rev-vdW-DF2//r²SCAN+rVV10 gives Al(110) + 1.1 O/nm² (adsorbed on the bare surface) (0.90 nm² supercell) (remark: r2SCAN+rVV10 missed its lab check on level shifts) a work function of 4.21 eV and a change in work function from the unmodified surface of -0.05 eV.
r²SCAN+rVV10 predicts that NaCl-type Al0.67Sc0.33N with Ga substituting 33.3% of the cations (zero stress, one Sc16Al16Ga16N48 special quasirandom structure (SQS)) (remark: the same calculation in HSE06 missed its lab check) has a computed band gap (counting any defect levels) of 2.01 eV.
rev-vdW-DF2 predicts that an adatom of Al on free-standing monolayer GaSe (remark: a carrier spreads over the cell; one charge is never the lowest in HSE06 (negative U); such values missed their lab check) has a transition level above valence band (+1/0) of 1.52 eV, a transition level below conduction band (+1/0) of 0.34 eV, a transition level relative to the vacuum level (+1/0) of -4.50 eV, a transition level above valence band (0/-1) of 1.88 eV, a transition level below conduction band (0/-1) of -0.01 eV and a transition level relative to the vacuum level (0/-1) of -4.14 eV.
r²SCAN ΔSCF on r²SCAN+rVV10 geometries predicts that a C atom (bonded to 3 H and C; one of 2 alike) of intact adsorbed acetone on clean RuAl(110) surface (adsorbate coverage of 1.00 per nm²) (remark: its lab check passed, but had no case like this) has a core-level C 1s binding energy (from the Fermi level, calibrated to one measured line) of 284.53 eV.
r²SCAN-D4//ωB97X-D3(BJ) predicts that OH⁻ formation from CuF(OH) by gas-phase DEA with loss of neutral CuF (remark: not checked against measurements; the double hybrid and the other functionals disagree) has a thermochemical threshold energy at 0 K of 1.70 eV.
RPBE//rev-vdW-DF2 gives I adatom on Ru(0001) precovered with 5.9 I atoms per nm² (supercell area of 1.02 nm²) (remark: the same calculation in rev-vdW-DF2 missed its lab check on clean surfaces) an adsorption energy (negative if bound) of -1.71 eV and a change in adsorption energy from the clean surface (positive if weaker) of 1.26 eV.
r²SCAN+rVV10//rev-vdW-DF2 predicts that the surface reaction SiBr2Cl2_ads → SiBr2Cl_ads + Cl_ads on C54-type TiSi2(131) terminated by both Si and Ti atoms (axis convention a < b < c) (remark: the same calculation in rev-vdW-DF2 missed its lab check; it probably has a faster way to split) has an activation barrier from the adsorbed reactant of 0.16 eV and an energy of the transition state relative to the gas-phase reactant of -0.69 eV.
rev-vdW-DF2//r²SCAN+rVV10 predicts that a neutral Si atom on Ga's site in clean GaAs(001) with the c(4×4)β reconstruction (1.28 nm² supercell) (remark: r2SCAN+rVV10 missed its lab check) has a segregation energy from the ninth atomic layer to the third atomic layer (negative if favourable) of -0.67 eV, a segregation energy from the ninth atomic layer to the fifth atomic layer (negative if favourable) of -0.26 eV and a segregation energy from the ninth atomic layer to the seventh atomic layer (negative if favourable) of -0.11 eV.